Computed values

We ran MACE-MPA-0 (machine-learned potential) on the (11-20) surface of MnFeTe2 (P-3m1) (6.2 Å film) and found that its surface energy is 0.47 J/m2.
When the (11-20) surface of Li2BiNbO6 (R-3) (7.9 Å film) is calculated with HSE06@PBE, the ionization energy is 8.38 eV.
We ran SCAN on a neutral oxygen monovacancy (next to 1 Sb and 2 Zn) in ZnSb2O4 (zinc antimonite) (#135) (28-atom cell) and found that its theoretical widest gap near the Fermi level is 1.267 eV and its theoretical gap between filled and empty levels is 1.267 eV.
We ran PBE0@PBE on HfZrS4 (C2/m) and found that its theoretical band gap is 2.31 eV.
We ran DFT (LDA) on an AlIn4P3As2(010) slab (#8) (4.2 Å film) and found that its theoretical smallest direct gap is 1.710 eV.
We ran DFT-r2SCAN on a neutral oxygen interstitial defect in C15 Pt2Na (24-atom cell, Pt-rich) and found that its formation energy is 0.49 eV.
We ran HSE06@PBE on the (11-20) surface of MgCdSSe (P3m1) (8.3 Å film) and found that its theoretical band gap is 3.27 eV.
When Mg3As2P4 (#215) is calculated with DFT-r2SCAN, the volume is 22.4 Å³/atom.
We ran DFT-PBE on an Al2Ga2PN3(110) slab (#42) (7.2 Å film) and found that its electron affinity is 3.83 eV.
When the neutral iron self-interstitial in FeI2 (iron(II) iodide) (#164) (24-atom cell, I-rich) is calculated with rev-vdW-DF2, the formation energy is 2.54 eV.
We ran BLYP on a hafnium-for-yttrium substitution (site 1 of 2) in NbTaY2O8 (#5) (1 in 4) and found that its net spin moment of the cell is 1 μB and its largest spin moment on one atom is 0.678 μB.
When a neutral chlorine monovacancy in hexagonal lanthanum chloride (24-atom cell, La-rich) is calculated with PET-OMat-S (machine-learned potential), the formation energy is -0.20 eV.
We ran rev-vdW-DF2 on a PdZnMg2(110) slab (#225) (11.4 Å film) and found that its work function is 4.15 eV.
We ran HSE06@PBE on AlInS3 (#8) and found that its theoretical band gap is 1.93 eV.
We ran DFT-PBEsol on a neutral thorium monovacancy (20-fold site) in Ni17Th2 (#194) (38-atom cell, Th-rich) and found that its formation energy is 6.28 eV.
When a neutral carbon monovacancy in Nb2C (diniobium carbide) (#164) (under -1% of biaxial strain in the (0001) plane, 27-atom cell) is calculated with DFT-PBEsol, the mean outward shift of the defect site's first shell of neighbours is 0.039 Å and the largest shift of a host atom is 0.045 Å.